DFT results

rSCAN gives a neutral vacant Ni site (VNi) in NiAg2Al3 (space group P-6m2) (24-site supercell, all Δμ = 0 relative to the elemental phases) (remark: doubtful: it includes the strain energy of another functional's geometry) an energy of formation of 1.18 eV.
optB88-vdW predicts that a neutral Pt antisite on the Ca site (PtCa) in CaPtAl (space group Pbcm) (24-site supercell, all Δμ = 0 relative to the elemental phases) (remark: doubtful: it includes the strain energy of another functional's geometry) has an energy of formation of 1.03 eV.
HSE06 predicts that a neutral Al antisite on the Ga site (AlGa) (site 1 of 5) in ordered In0.125Ga0.625Al0.25P (space group Pm) (32-site supercell, all Δμ = 0 relative to the elemental phases) (remark: doubtful: it includes the strain energy of another functional's geometry) has an energy of formation of -0.46 eV.
PBEsol predicts that a neutral N interstitial defect (N_i) in Sr2Au (space group I4/mcm) (supercell of 24 atoms, under gold-rich conditions) has an energy of formation of -1.24 eV.
LDA gives a neutral vacant Pd site (VPd) in ZrPdIn5 (space group P4/mmm) (28-site supercell, all Δμ = 0 relative to the elemental phases) (remark: doubtful: it includes the strain energy of another functional's geometry) an energy of formation of 1.64 eV.
PBEsol predicts that a neutral Pt antisite on the Zn site (PtZn) in Fe2Pt9Zn (space group P4/mmm) (48-site supercell, all Δμ = 0 relative to the elemental phases) has an energy of formation of 1.40 eV.
HSE06 gives a neutral vacant In site (VIn) in Co3In2O8 (space group C2/m) (26-site supercell, all Δμ = 0 relative to the elemental phases) (remark: doubtful: it includes the strain energy of another functional's geometry) an energy of formation of 6.74 eV.
r2SCAN+rVV10 gives a neutral vacant Ga site (VGa) (site 4 of 4) in In3Ga4PAs6 (space group P1) (28-site supercell, all Δμ = 0 relative to the elemental phases) an energy of formation of 3.61 eV.
PBEsol predicts that a neutral Ni antisite on the Ga site (NiGa) in LaNi3GaB (space group P-31m) (36-site supercell, all Δμ = 0 relative to the elemental phases) (remark: doubtful) has an energy of formation of 0.21 eV.
r2SCAN predicts that a neutral Se vacancy in Ti3PtSe6 (space group R-3) (30-atom cell, from the pure elements) has an energy of formation of 2.51 eV.
r2SCAN+D3(BJ) gives a neutral vacant F site (VF) (site 2 of 3) in CsY2F7 (space group Cmmm) (40-site supercell, all Δμ = 0 relative to the elemental phases) an energy of formation of 6.95 eV.
r2SCAN+rVV10 gives neutral interstitial Li (Li_i) in Li2BaMnV2O8 (space group P-3) (42-site supercell, all Δμ = 0 relative to the elemental phases) (remark: doubtful: it includes the strain energy of another functional's geometry) an energy of formation of -0.04 eV.
HSE06 gives a neutral Mn antisite on the Rh site (MnRh) in Ca2MnRh3 (space group R-3m) (36-site supercell, all Δμ = 0 relative to the elemental phases) (remark: doubtful: it includes the strain energy of another functional's geometry) an energy of formation of 0.93 eV.
HSE06 gives a neutral vacant Ni site (VNi) (site 1 of 3) in Ni7Sn (space group P-6m2) (supercell of 24 atoms, under nickel-rich conditions) (remark: doubtful: it includes the strain energy of another functional's geometry) an energy of formation of 1.18 eV.
r2SCAN predicts that a neutral Nb antisite on the Mo site (NbMo) in NbMoCN (space group P-6m2) (32-site supercell, all Δμ = 0 relative to the elemental phases) has an energy of formation of -0.91 eV.
r2SCAN predicts that neutral interstitial O (O_i) in ordered Sn0.5Ge0.25Si0.25O2 (space group Imm2) (36-site supercell, all Δμ = 0 relative to the elemental phases) has an energy of formation of 2.29 eV.
LDA gives a neutral vacant Au site (VAu) in AuCuIn4 (space group P4/mmm) (24-site supercell, all Δμ = 0 relative to the elemental phases) (remark: doubtful: it includes the strain energy of another functional's geometry) an energy of formation of 1.25 eV.
r2SCAN predicts that a neutral Pd-on-Zr antisite (14-fold site) in Zr3Pd4P4 (space group Immm) (33-atom cell, from the pure elements) has an energy of formation of 2.94 eV.
HSE06 predicts that a neutral Co antisite on the Ru site (CoRu) (next to 4 Co, 2 Ge, 2 Ru and 6 Si) in Ru3Co3Ge2Si4 (space group Amm2) (36-site supercell, all Δμ = 0 relative to the elemental phases) (remark: doubtful: it includes the strain energy of another functional's geometry) has an energy of formation of 0.84 eV.
LDA predicts that a neutral vacant C site (VC) (site 1 of 4) in NbTi5C6 (space group P2/m) (24-site supercell, all Δμ = 0 relative to the elemental phases) (remark: doubtful: it includes the strain energy of another functional's geometry) has an energy of formation of 1.16 eV.
r2SCAN predicts that a neutral Rh-on-Al antisite in Ca2RhAl3 (space group R-3m) (24-atom cell, from the pure elements) has an energy of formation of -0.56 eV.
PBEsol gives a neutral vacant N site (VN) (site 1 of 4) in ordered Ga0.5Al2.5N2P (space group P3m1) (36-site supercell, all Δμ = 0 relative to the elemental phases) an energy of formation of 4.94 eV.
MACE-MPA-0 (machine-learned potential) predicts that a neutral Cr antisite on the Co site (CrCo) in CrMn2Co (space group P4/mmm) (32-site supercell, all Δμ = 0 relative to the elemental phases) has an energy of formation of 0.46 eV.
HSE06+D3(BJ) gives a neutral P vacancy (site 2 of 5) in SbP5 (space group Cm) (60-atom cell, Sb-rich) (remark: doubtful: it includes the strain energy of another functional's geometry) an energy of formation of 1.76 eV.